## rubidium indium tantalum chloride RbIn2TaCl8 (space group P2/m)
r2SCAN+rVV10 shifted to the HSE06 gap results
refractive index at 45° from [001] at a wavelength of 589 nm: 2.16
n (λ = 589 nm, E at 26° to a): 1.98
refractive index at 589 nm for light polarized along b: 3.25

## TlCa2AcTe4 (space group P2/m)
r2SCAN+rVV10 shifted to the HSE06 gap results
refractive index at 589 nm for light polarized along b: 2.93
refractive index at 7° from [001] at a wavelength of 589 nm: 2.94
n (λ = 589 nm, E nearly ⊥ bc): 3.00

## C6H4N2O (space group P2_1/c)
r2SCAN+rVV10 shifted to the HSE06 gap results
n (λ = 589 nm, E at 37° to a): 1.60
refractive index at 589 nm for light polarized along b: 2.22
refractive index at 36° from [001] at a wavelength of 589 nm: 2.30

## C14H16S4 (space group P-1)
r2SCAN+rVV10 shifted to the HSE06 gap results
n (λ = 589 nm, E at 37° to a): 1.77
refractive index at 589 nm for light polarized along b: 1.98
refractive index at 33° from [001] at a wavelength of 589 nm: 2.16

## AlCrUO6 (space group P-31c)
r2SCAN+U shifted to the HSE06 gap results
refractive index at 589 nm (E ⊥ c): 2.39
refractive index at 589 nm for light polarized along c: 2.45

## Y3VO6 (space group Cmc21)
r2SCAN+U shifted to the HSE06 gap results
refractive index for 589 nm light polarised parallel to the a-axis: 1.99
refractive index at 589 nm for light polarized along b: 2.02
refractive index at 589 nm for light polarized along c: 2.06

## Rb2US2Br2 (space group I4/mmm)
r2SCAN+rVV10 shifted to the HSE06 gap results
refractive index at 589 nm (E ⊥ c): 2.14
refractive index at 589 nm for light polarized along c: 1.85

## potassium titanium tungsten oxide K2TiW3O12 (space group R-3m)
r2SCAN shifted to the HSE06 gap results
refractive index at 589 nm (E ⊥ c): 2.25
refractive index at 589 nm for light polarized along c: 2.35

## ZnFeVO4 (space group C2/m)
r2SCAN+U shifted to the HSE06 gap results
refractive index at 589 nm for light polarized along b: 2.48
n (λ = 589 nm, E at 14° to a): 2.66
refractive index at 21° from [001] at a wavelength of 589 nm: 2.83

## RbCdCl2F (space group P4/mmm)
r2SCAN+rVV10 shifted to the HSE06 gap results
refractive index at 589 nm (E ⊥ c): 1.74
refractive index at 589 nm for light polarized along c: 1.65

## barium lanthanum neptunium oxide Ba3LaNp2O9 (space group Cm)
r2SCAN shifted to the HSE06 gap results
refractive index at 589 nm for light polarized along b: 2.05
n (λ = 589 nm, E at 41° to a): 2.05
refractive index at 41° from [001] at a wavelength of 589 nm: 2.13

## cesium strontium bismuth phosphide Cs2Sr2BiP (space group P4mm)
r2SCAN shifted to the HSE06 gap with spin–orbit coupling results
refractive index at 589 nm (E ⊥ c): 3.06
refractive index at 589 nm for light polarized along c: 3.38

## Ca5Y7Al16Cr2Si2O48 (space group P1)
r2SCAN+U shifted to the HSE06 gap results
refractive index at 44° from [001] at a wavelength of 589 nm: 1.81
n (λ = 589 nm, E at 48° to a): 2.01
refractive index n at 40° from [010] (λ = 589 nm): 2.14

## cesium yttrium neptunium selenide Cs2YNpSe4 (space group P2/m)
r2SCAN+rVV10 shifted to the HSE06 gap results
principal refractive index at 589 nm (axis nearly normal to the ab plane): 2.37
n (λ = 589 nm, E at 7° to a): 2.65
refractive index at 589 nm for light polarized along b: 2.74

## cesium barium iodide CsBa2I5 (space group Immm)
r2SCAN+rVV10 shifted to the HSE06 gap results
refractive index for 589 nm light polarised parallel to the a-axis: 1.91
refractive index at 589 nm for light polarized along b: 1.94
refractive index at 589 nm for light polarized along c: 1.96

## C13H13OP (space group Pc)
r2SCAN+rVV10 shifted to the HSE06 gap results
refractive index n for 589 nm light polarised normal to (001): 1.64
refractive index at 589 nm for light polarized along b: 1.86
refractive index for 589 nm light polarised parallel to the a-axis: 1.98

## zinc manganese oxide Zn3Mn9O16 (space group P-4m2)
r2SCAN+U shifted to the HSE06 gap results
refractive index at 589 nm (E ⊥ c): 2.32
refractive index at 589 nm for light polarized along c: 2.02

## K3La2NdTe6 (space group C2/m)
r2SCAN+rVV10 shifted to the HSE06 gap results
refractive index n for 589 nm light polarised normal to (001): 2.57
refractive index at 589 nm for light polarized along b: 2.85
refractive index for 589 nm light polarised parallel to the a-axis: 2.86

## tetragonal potassium hexafluoroantimonate (space group P4_2/mcm)
r2SCAN shifted to the HSE06 gap results
refractive index at 589 nm (E ⊥ c): 1.40
refractive index at 589 nm for light polarized along c: 1.39

## Sb3O4Cl (space group P2/c)
r2SCAN shifted to the HSE06 gap results
refractive index at 589 nm for light polarized along b: 2.22
refractive index at 36° from [001] at a wavelength of 589 nm: 2.24
n (λ = 589 nm, E at 41° to a): 2.26

## potassium copper mercury bromide K2Cu2HgBr6 (space group C2/m)
r2SCAN+rVV10 shifted to the HSE06 gap results
refractive index at 589 nm for light polarized along b: 2.38
principal refractive index at 589 nm (axis nearly normal to the ab plane): 2.43
n (λ = 589 nm, E at 5° to a): 2.56

## sodium manganese iodide NaMnI3 (space group P2_1/m)
r2SCAN+U+rVV10 shifted to the HSE06 gap results
n (λ = 589 nm, E at 31° to a): 2.09
refractive index at 589 nm for light polarized along b: 2.12
refractive index at 44° from [001] at a wavelength of 589 nm: 2.14

## CsBe2SbBr8 (space group R-3)
r2SCAN shifted to the HSE06 gap with spin–orbit coupling results
refractive index at 589 nm (E ⊥ c): 2.20
refractive index at 589 nm for light polarized along c: 2.23

## C6H12O6 (space group P-1)
r2SCAN+rVV10 shifted to the HSE06 gap results
refractive index n at 42° from [010] (λ = 589 nm): 1.58
refractive index at 23° from [001] at a wavelength of 589 nm: 1.59
refractive index n at 49° from [010] (λ = 589 nm): 1.61